Computed values

Task: estimate the revPBE result for rhombohedral BiLi₂NbO₆ (#146).
Answer: formation energy -1.7 eV/atom

Q: What does DFT-PBE give for monoclinic GeSi₅W₃ (#8)?
A: The formation energy is -0.3 eV/atom.